formula & symmetry & method & conduction band edge spin splitting [eV] \\
\hline
LuCrSe$_3$ & Pnma, #62 & r²SCAN+rVV10 & 1.07 \\
La2NiRuO6 & P2_1/c & DFT-r2SCAN & 0.00 \\
LiFeSiO$_4$ & I$\bar{4}$, #82 & r²SCAN+rVV10 & 0.00 \\
Cr$_2$F$_7$ & Imma, #74 & r²SCAN+U & 1.49 \\
LiFeCr$_4$Se$_8$ & F$\bar{4}$3m, #216 & DFT-r2SCAN & 1.18 \\
MnCr$_2$Se$_4$ & Fd$\bar{3}$m, #227 & r²SCAN+rVV10 & 0.44 \\
BiCrSe$_3$ & Pnma, #62 & r²SCAN+rVV10 & 0.27 \\
Sr2NiIrO6 & P21/c & DFT-r2SCAN & 2.40 \\
Al$_2$CrSe$_4$ & I$\bar{4}$, #82 & DFT-r2SCAN & 1.57 \\
Ni4CoO4(PO4) & I-4m2 & DFT-r2SCAN & 1.30 \\
NaCrSe$_2$ & R$\bar{3}$m, #166 & DFT-r2SCAN & 0.77 \\
CoCl$_2$ (cobalt chloride) & Fd$\bar{3}$m, #227 & r²SCAN+rVV10 & 0.00 \\